First-principles data

Formula & Symmetry & Theory & Result \\
\hline
Fe(C3H6O)2(SCN)2 & P-1 & r2SCAN+rVV10 & Curie–Weiss θ 55 K \\
La4VOSe6 & P63mc & r2SCAN & bandgap pressure coefficient α_P -9.6 meV/GPa; calculated bandgap volume deformation potential α_V 0.68 eV; calculated slope of the minimum direct gap vs. ln(V/V_0) 0.68 eV; logarithmic derivative of the magnetic moment with respect to volume 0.17; bulk modulus B 70.2 GPa \\